compound; case; method; remark; result
N_O defect in amorphous InGaZnO4; O site originally coordinated by two Ga (1.83, 1.85 Å) and one Zn (1.96 Å), Fermi level at the CBM, referenced to ½N2 and ½O2; DFT-HSE06; "a learned potential made the glass; not checked against measurements, and a related check on crystals missed; a single hole may be bound too weakly; one site in one model"; formation energy in charge state 0 4.56 eV
Ru(C5H7O2)2 adsorbed on Si-modified Ru(0001) (15.7 Si adatoms per nm²); 1.59 nm² cell, acac: acetylacetonate; RPBE//rev-vdW-DF2; "the same calculation in rev-vdW-DF2 missed its lab check on clean surfaces; the search may have missed a lower arrangement of the layer"; energy of formation from Ru(s), CH4(g), H2O(g) and H2(g) 11.72 eV
interstitial O in amorphous In-Ga-Zn oxide (In:Ga:Zn = 2:1:1); at a site where it rests at charge 0 as a peroxide ion, with O bonded to In at 2.25 Å, In at 2.27 Å, In at 2.28 Å, and O bonded to In at 2.15 Å, In at 2.59 Å, Fermi level at the conduction band minimum, against ½O2; DFT-HSE06; "a learned potential made the glass; not checked against measurements, and a related check on crystals missed; one site in one model"; "formation energy in charge state 0 1.13 eV; formation energy in charge state -2 -1.36 eV"
CH3C(CH2)CH2 adsorbed on Al-terminated RuAl(100); -; RPBE//rev-vdW-DF2; the same calculation in rev-vdW-DF2 missed its lab check; E_form using CH4 gas and H2 gas as references 3.57 eV
Ni(CH2CHCH2)Cp adsorbed on Al/Ni-terminated NiAl(110) precovered with 3.2 I per nm²; simulation cell of 0.94 nm² in the surface plane; optB88-vdW//rev-vdW-DF2; the same calculation in rev-vdW-DF2 missed its lab check on clean surfaces; "formation energy (against Ni(CH2CHCH2)Cp(g)) -0.85 eV; shift in adsorption energy vs. the clean surface (positive if weaker) -0.15 eV"
F interstitial in amorphous In-Zn-O (In:Zn = 2:1); site occupied as fluoride at defect charge -1, F shared by two In cations 2.08 and 2.12 Å away, electron chemical potential at the CBM, ½F2 reference state; HSE06 (relaxed in HSE06); "a learned potential made the glass; not checked against measurements; one site in one model"; formation energy in charge state -1 -3.19 eV
CH3CHCHC adsorbed on Co/Si-terminated CoSi(100); -; optB88-vdW//rev-vdW-DF2; the same calculation in rev-vdW-DF2 missed its lab check; E_form using CH4 gas and H2 gas as references 3.70 eV
an O vacancy near the interface of SiO2 on Si0.5Ge0.5(001) strained to Si; 4.5 Å into the amorphous SiO2 from interface 2, at a site bonded to 2 Si, Fermi level at the VBM of Si0.5Ge0.5, against O2 molecules; DFT-HSE06; "one site in one model; not checked against measurements"; "defect formation energy in charge state +1 8.15 eV; defect formation energy in charge state 0 5.75 eV"
interstitial O in amorphous In-Ga oxide (In:Ga = 1:5); at a site where it rests at charge 0 as a peroxide ion, with O bonded to Ga at 1.88 Å, In at 2.13 Å, and O bonded to Ga at 1.96 Å, Ga at 1.98 Å, Fermi level at the conduction band minimum, against ½O2; HISS; "a learned potential made the glass; not checked against measurements, and a related check on crystals missed; one site in one model"; "formation energy in charge state 0 0.91 eV; formation energy in charge state -2 -2.58 eV"
NHN on Ni(111); -; optB88-vdW//rev-vdW-DF2; the same calculation in rev-vdW-DF2 missed its lab check; E_form using NH3 gas and H2 gas as references 1.66 eV
adsorbate cyclo[C(CH2CH3)(SiI)CHCHCHCH] on a NiSi(111) slab with Ni and Si both in the terminating layer; -; RPBE//rev-vdW-DF2; the same calculation in rev-vdW-DF2 missed its lab check; E_form using CH4, SiH4, HI and H2 gases as references 7.10 eV
O interstitial in amorphous In-Ga-Zn-O (In:Ga:Zn = 1:2:1); at a site where it rests at charge 0 as a peroxide ion, with O bonded to Ga at 1.91 Å, Zn at 1.94 Å, and O bonded to Ga at 1.87 Å, Fermi level at the conduction band minimum, against ½O2; HSE06 (relaxed in HSE06); "a learned potential made the glass; not checked against measurements, and a related check on crystals missed; one site in one model"; "formation energy in charge state 0 0.96 eV; formation energy in charge state -1 -0.04 eV; formation energy in charge state -2 -1.36 eV"
CH3C(O)CHCCHCH on Ir(111); -; RPBE//rev-vdW-DF2; the same calculation in rev-vdW-DF2 missed its lab check; formation energy relative to CH4(g), H2O(g) and H2(g) 7.48 eV
SiBr2CH3 on the Si-terminated C49-TiSi2(021) surface (a < c < b); -; optB88-vdW//rev-vdW-DF2; the same calculation in rev-vdW-DF2 missed its lab check; E_form using CH4, SiH4, HBr and H2 gases as references -2.45 eV
SiH3SiH2(ads) on Rh(111) with an initial acetylacetonate coverage of 1.3 per nm²; 1.57 nm² cell, acac: acetylacetonate; r²SCAN+rVV10//rev-vdW-DF2; "the same calculation in rev-vdW-DF2 missed its lab check on clean surfaces; the energy of spin polarization is rev-vdW-DF2's; the slab's lower magnetic state isn't used"; E_form using SiH4 gas and H2 gas as references 1.58 eV
F on O's site in amorphous Ga-Zn oxide (Ga:Zn = 2:1); at an O site originally bonded to Ga at 1.85 Å, Ga at 1.92 Å, Zn at 2.20 Å, Zn at 2.24 Å, Fermi level at the conduction band minimum, against ½F2 and ½O2; DD-PBE0; "a learned potential made the glass; not checked against measurements; one site in one model; may include the glass's own relaxation; includes a lasting rearrangement of the glass"; formation energy in charge state -1 0.80 eV